Computed values

V in Im-3m, uniaxial strain ε = -1.5% along [111] by GGA-PBEsol => ab-plane electron-phonon resistivity at 300 K 24.95 μΩ·cm, phonon contribution to the c-axis resistivity at 300 K 24.89 μΩ·cm, λ 1.724, electron mean free path at 300 K 1.555 nm [experiment: unstrained V (Im-3m): resistivity = 20 μΩ cm (293 K), electron–phonon coupling constant = 0.6 (empirical, from tunnelling or Tc measurements); unstrained V (bcc, Im-3m): resistivity = 20 μΩ cm (298 K)]